Simulation summary

According to r2SCAN meta-GGA, GdB2C (P4_2/mbc) (remark: the magnetic order is undecided) has a net magnetization of 0.00 μB/atom.
At the r2SCAN+rVV10 level, AuRhGe2S6 (C2/c) shows a net magnetization of 0.00 μB/atom.
According to r2SCAN+U, ZnNiRuO4 (Imma) has a net magnetization of 0.00 μB/atom.
At the r2SCAN meta-GGA level, InTi4N5 (P-31m) shows a net magnetization of 0.00 μB/atom.
According to r2SCAN meta-GGA, Cu2InGaS4 (I-42m) has a net magnetization of 0.00 μB/atom.
According to r2SCAN meta-GGA, La3PdInS7 (P63) has a net magnetization of 0.17 μB/atom.
At the r2SCAN+rVV10 level, CoBi3 (P-3m1) (remark: the magnetic order is undecided) shows a net magnetization of 0.47 μB/atom.
According to r2SCAN meta-GGA, Ni2Au (Immm) (remark: the magnetic order is undecided) has a net magnetization of 0.00 μB/atom.